We ran HSE12 on Sr2Ag2PSb (space group P-6m2, no. 187) (at 1.5 GPa) and found that its average volume per atom is 25.4 Å3/atom.